DFT results

RhTeS2(11-20) surface (space group R-3m), 3.5 Å thick film
functional: PBEsol
E_vac − EF: 5.1 eV

TiRh2(100) surface (space group Pnma), 10.5 Å thick film
functional: r²SCAN
E_vac − EF: 4.2 eV

HfAlC2(110) surface (space group P4/mmm), 9.0 Å thick film
functional: HSE06
E_vac − EF: 4.5 eV

Rh4Co(110) surface (space group I4/m), 12.5 Å thick film
functional: HISS
remark: doubtful
E_vac − EF: 4.2 eV